Calculated properties

Within PBE, the AgAl6(100) surface (No. 12) (slab thickness = 13.0 Å) is found to have a workfunction of 4.30 eV.
the C54 TiSi2(010) surface (slab thickness = 8.2 Å) was studied in PBE, where its workfunction equals 4.51 eV. In the lab, TiSi2 (Fddd) shows a work function of 3.95 eV.
Within LDA, the TiO(10-10) surface (No. 189) (slab thickness = 16.0 Å) is found to have a workfunction of 3.61 eV. In experiments on TiO (phase not stated), the work function is 4.7 eV (photoemission spectroscopy).
Within PBE, the (11-20) surface of SnHfGe2 (R3m) (8.7 Å film) (remark: doubtful: the cells may differ in a second way, such as a distortion that only some of them made, so their differences needn't come from the stated change) is found to have a workfunction of 4.38 eV.
the Ti2CN(110) surface (No. 123) (slab thickness = 10.6 Å) was studied in PBE, where its workfunction equals 3.42 eV.
Within revPBE, the (111) surface of Mg3Sc (Pm-3m) (7.8 Å film) is found to have a workfunction of 3.58 eV.
Within PBEsol, the Si2CGe(11-20) surface (No. 160) (slab thickness = 5.0 Å) is found to have a workfunction of 4.88 eV.
Cl substituting for Se in a sheet of WMoS2Se2 (under +2.25% of biaxial strain in its plane, 25% Cl) was studied in PBEsol (remark: doubtful), where its workfunction equals 4.10 eV.
A sheet of Ge3SSeTe (P3m1) (3 layers) was studied in r2SCAN+rVV10 (remark: doubtful), where its workfunction equals 6.06 eV.
Within PBE, the Ta2Mo3(010) surface (No. 69) (slab thickness = 9.2 Å) is found to have a workfunction of 4.62 eV.
The (100) surface of TaNbN2 (Imm2) (7.4 Å film) was studied in PBE, where its workfunction equals 4.24 eV.
A film, in (001) orientation, of Li2AgSn2 (~10 Å thick, indexed on the ordered crystal's axes, outermost Li replaced by Cd) was studied in PBEsol, where its workfunction equals 4.38 eV.
Within PBEsol, the tetragonal WSi2(001) surface (No. 139) (slab thickness = 11.7 Å) is found to have a workfunction of 4.51 eV. In experiments on WSi2 (I4/mmm), the work function is 4.62 eV.
the MnFeNi2(110) surface (No. 47) (slab thickness = 8.3 Å) was studied in PBE, where its workfunction equals 4.61 eV.
the hexagonal MoP(11-20) surface (slab thickness = 9.7 Å) was studied in optB86b-vdW, where its workfunction equals 4.79 eV.
The (001) surface of MnP-type NiSi (Pnma) (13.8 Å film) was studied in r²SCAN, where its workfunction equals 4.48 eV. Measurements on NiSi (Pnma) find a work function of 4.7 eV.
the tetragonal PtO(101) surface (slab thickness = 5.3 Å) was studied in r²SCAN (remark: doubtful), where its workfunction equals 5.69 eV.
Within PBEsol, the InGaNSb(11-20) surface (No. 156) (slab thickness = 5.8 Å) is found to have a workfunction of 4.65 eV.
Within RPBE, the L10 NiFe(110) surface (No. 123) (slab thickness = 7.0 Å) is found to have a workfunction of 4.45 eV.
An atomically thin sheet of PdTaNbSe6 (No. 8) (1L) was studied in PBE+D3(BJ), where its workfunction equals 5.17 eV.
Within r²SCAN, the HfPdSi(001) surface (No. 62) (slab thickness = 11.3 Å) is found to have a workfunction of 3.85 eV.
the LiRuGa2(110) surface (No. 225) (slab thickness = 8.6 Å) was studied in PBE, where its workfunction equals 4.19 eV.
Within LDA, the Pd2HgCoO4(100) surface (No. 12) (slab thickness = 11.8 Å) is found to have a workfunction of 4.48 eV.
Within PBEsol, the neutral Bi_Te defect (6-fold site) in a sheet of GeBi2Te4 (with +1% equibiaxial in-plane strain applied to a 28-atom cell) is found to have a workfunction of 5.04 eV.
A film, in (0001) orientation, of TaMo4 (t_film ≈ 14 Å, surface ∥ parent {111}_cubic) was studied in PBEsol, where its workfunction equals 4.06 eV.
Within PBEsol, a film, in (001) orientation, of PdAl (t ≈ 7 Å, outermost Al atoms replaced with Hf) is found to have a workfunction of 3.72 eV.
The (010) surface of TiSi (Cmmm) (12.4 Å film) was studied in PBE+rVV10L, where its workfunction equals 3.68 eV.
Within r²SCAN, a (100) film of AgCu2Sn (about 9 Å thick (on the ordered crystal's own axes), with Ta for the outermost Sn) is found to have a workfunction of 4.71 eV.
Within PBE, the (10-10) surface of PdTe2 (P-3m1) (17.6 Å film) is found to have a workfunction of 4.76 eV.
Within r²SCAN, the (0001) surface of dhcp Al (P63/mmc) (6.9 Å film) is found to have a workfunction of 3.96 eV. Experiment gives Al (phase not stated) a work function of 4.28 eV (electrode, literature value used for barrier calculation).
The (100) surface of WMo5 (P2/m) (8.2 Å film) was studied in PBEsol, where its workfunction equals 4.13 eV.
Within PBE, As substituting for S (site 1 of 2) in a sheet of Hf3S5Se (5% As) is found to have a workfunction of 6.07 eV.